Computed values

## reaction hfac* + O* → CF3C(O)CC(CF3)O* + OH* on Ru(0001), hfac: hexafluoroacetylacetonate
harmonic transition-state theory on optB88-vdW//rev-vdW-DF2 results
remark: the same calculation in rev-vdW-DF2 missed its lab check on barriers; a much lower path may exist
log10 of the forward reaction rate per site in s⁻¹ at unit coverages and 200 °C: -5.1
log10 of the forward reaction rate per site in s⁻¹ at unit coverages and 300 °C: -1.7
log10 of the forward reaction rate per site in s⁻¹ at unit coverages and 400 °C: 0.6
log10 k_b (s⁻¹ per site, unit coverages) at 300 °C: 3.8